compound	symmetry	system	lab value	theory	result
monoclinic InSe	C2/m, No. 12	-	InSe (phase not stated): band gap = 1.2 eV	DFT-LDA	calculated band gap 0.43 eV
LuYCo₄	F4̄3m, No. 216	-	-	PET-OMat-S (machine-learned potential)	lowest optical phonon at the zone centre (negative if imaginary) 106.6 cm⁻¹
CdAl₂SnO₆	P3̄m1, No. 164	(0001) in-plane biaxial strain of +1.5%, no out-of-plane cell relaxation	-	r2SCAN+D3(BJ)	mean distance to the nearest neighbour 1.917 Å; shortest distance from Al to its first shell of neighbours 1.699 Å; longest distance from Al to its first shell of neighbours 1.909 Å
NaCl-type HfO	-	-	-	GGA-PBEsol	density 14.11 g/cm³; mean distance to the nearest neighbour 2.254 Å; lattice constant a 4.507 Å; mean distance from the O site to its 6 nearest neighbours 2.254 Å